Calculated properties

[r²SCAN] CeZr2N4 (R-3m): density of states effective mass for electrons = 13 m_0, 300 K effective density of conduction-band states NC = 1.1e+21 cm⁻³, energy of the next conduction band above the lowest one = 0.15 eV, effective hole mass = 0.77 m_0, DOS effective mass m*_DOS (holes) = 0.72 m_0, effective density of states in the valence band at room temperature = 1.5e+19 cm⁻³
[r²SCAN+rVV10] GaAuCd2Te4 (I-42m, no. 121): density of states effective mass for electrons = 0.051 m_0, 300 K effective density of conduction-band states NC = 2.9e+17 cm⁻³, energy of the next conduction band above the lowest one = 1.76 eV, effective hole mass = 0.45 m_0, DOS effective mass m*_DOS (holes) = 0.56 m_0, effective density of states in the valence band at room temperature = 1.1e+19 cm⁻³
[r²SCAN+rVV10] GaCdCl5 (C2/c, no. 15): density of states effective mass for electrons = 0.42 m_0, 300 K effective density of conduction-band states NC = 6.8e+18 cm⁻³, energy of the next conduction band above the lowest one = 1.50 eV, effective hole mass = 4.7 m_0, DOS effective mass m*_DOS (holes) = 7.5 m_0, effective density of states in the valence band at room temperature = 5.2e+20 cm⁻³
[r²SCAN] AmK5O5 (C2/m, no. 12): density of states effective mass for electrons = 11 m_0, 300 K effective density of conduction-band states NC = 9.8e+20 cm⁻³, gap to the next-higher conduction band in the same spin channel = 0.55 eV, DOS effective mass m*_DOS (holes) = 24 m_0, effective density of states in the valence band at room temperature = 2.9e+21 cm⁻³, VB1–VB2 splitting in the spin channel of the VBM = 0.24 eV
[r²SCAN] IrCaKH6 (F-43m, no. 216): density of states effective mass for electrons = 1.3 m_0, 300 K effective density of conduction-band states NC = 3.5e+19 cm⁻³, energy of the next conduction band above the lowest one = 1.79 eV, valence-band separation Ev1 − Ev2 = 0.00 eV
[r²SCAN] Ca3BaCs4F12 (Im-3m, no. 229): density of states effective mass for electrons = 0.46 m_0, 300 K effective density of conduction-band states NC = 7.9e+18 cm⁻³, energy of the next conduction band above the lowest one = 0.92 eV, effective hole mass = 9.0 m_0, DOS effective mass m*_DOS (holes) = 26 m_0, effective density of states in the valence band at room temperature = 3.3e+21 cm⁻³
[r²SCAN+rVV10] C9H10O4 (P1, no. 1): density of states effective mass for electrons = 3.3 m_0, 300 K effective density of conduction-band states NC = 1.5e+20 cm⁻³, energy of the next conduction band above the lowest one = 0.77 eV, effective hole mass = 4.7 m_0, DOS effective mass m*_DOS (holes) = 7.6 m_0, effective density of states in the valence band at room temperature = 5.2e+20 cm⁻³
[r²SCAN+rVV10] C12H10HgSe2 (P21/c, no. 14): density of states effective mass for electrons = 3.2 m_0, 300 K effective density of conduction-band states NC = 1.4e+20 cm⁻³, energy of the next conduction band above the lowest one = 0.20 eV, effective hole mass = 1.8 m_0, DOS effective mass m*_DOS (holes) = 4.0 m_0, effective density of states in the valence band at room temperature = 2e+20 cm⁻³
[r²SCAN] KHfON (Pca21): density of states effective mass for electrons = 0.90 m_0, 300 K effective density of conduction-band states NC = 2.1e+19 cm⁻³, energy of the next conduction band above the lowest one = 0.00 eV, effective hole mass = 4.0 m_0, DOS effective mass m*_DOS (holes) = 5.4 m_0, effective density of states in the valence band at room temperature = 3.2e+20 cm⁻³
[r²SCAN] LuCmV2O8 (I-4m2, no. 119): density of states effective mass for electrons = 0.71 m_0, 300 K effective density of conduction-band states NC = 1.5e+19 cm⁻³, gap to the next-higher conduction band in the same spin channel = 0.51 eV, separation between Ec↑ and Ec↓ = 0.10 eV, effective hole mass = 9.7 m_0, DOS effective mass m*_DOS (holes) = 11 m_0
[r²SCAN+rVV10] C3H2N6O2 (P212121, no. 19): density of states effective mass for electrons = 19 m_0, 300 K effective density of conduction-band states NC = 2e+21 cm⁻³, energy of the next conduction band above the lowest one = 0.00 eV, effective hole mass = 48 m_0, DOS effective mass m*_DOS (holes) = 25 m_0, effective density of states in the valence band at room temperature = 3.1e+21 cm⁻³
[r²SCAN+rVV10] olivine-type SnMn2Se4: density of states effective mass for electrons = 1.5 m_0, 300 K effective density of conduction-band states NC = 4.5e+19 cm⁻³, gap to the next-higher conduction band in the same spin channel = 0.17 eV, effective hole mass = 0.84 m_0, DOS effective mass m*_DOS (holes) = 1.7 m_0, effective density of states in the valence band at room temperature = 5.3e+19 cm⁻³
[r²SCAN+rVV10] S2O5F2 (P-421c): density of states effective mass for electrons = 0.76 m_0, 300 K effective density of conduction-band states NC = 1.7e+19 cm⁻³, energy of the next conduction band above the lowest one = 0.76 eV, effective hole mass = 29 m_0, DOS effective mass m*_DOS (holes) = 24 m_0, effective density of states in the valence band at room temperature = 3e+21 cm⁻³
[r²SCAN] MnSr2LiH6 (Fm-3m, no. 225): density of states effective mass for electrons = 5.4 m_0, 300 K effective density of conduction-band states NC = 3.2e+20 cm⁻³, energy of the next conduction band above the lowest one = 0.73 eV, effective hole mass = 16 m_0, DOS effective mass m*_DOS (holes) = 33 m_0, effective density of states in the valence band at room temperature = 4.7e+21 cm⁻³
[r²SCAN+rVV10] C12H38B4N2O6 (P-1, no. 2): density of states effective mass for electrons = 2.0 m_0, 300 K effective density of conduction-band states NC = 7e+19 cm⁻³, energy of the next conduction band above the lowest one = 0.25 eV, effective hole mass = 16 m_0, DOS effective mass m*_DOS (holes) = 12 m_0, effective density of states in the valence band at room temperature = 1e+21 cm⁻³
[r²SCAN] Li13P4N10Br3 (Fm-3m): density of states effective mass for electrons = 0.73 m_0, 300 K effective density of conduction-band states NC = 1.6e+19 cm⁻³, energy of the next conduction band above the lowest one = 1.12 eV, effective hole mass = 3.5 m_0, DOS effective mass m*_DOS (holes) = 5.1 m_0, effective density of states in the valence band at room temperature = 2.9e+20 cm⁻³